Simulation summary

At the EAM (force field) level, Al$_{4}$PtNi (space group Cmmm) (remark: doubtful: it relaxed to a cell whose proportions differ from the given one's by over 8%) shows a lowest Γ-point phonon frequency excluding acoustic modes (imaginary reported as negative) of 129.3 1/cm.

At the DFT-PBEsol level, Zr$_{6}$Ti$_{4}$MgAg (space group I4/mmm) shows a lowest Γ-point phonon frequency excluding acoustic modes (imaginary reported as negative) of 68.68 1/cm.